Simulation summary

| Formula | System | Theory | Remark | +2/+1 trap level above the silicon valence band edge [eV] |
|---|---|---|---|---|
| missing O atom near the interface of a SiO₂ film on Si(111) | a-SiO₂ side, 3.8 Å from interface 2, site with 2 Si nearest neighbors | HISS | one site in one model; a metastable level in HSE06; the same calculation in HSE06 missed its lab check | 0.48 |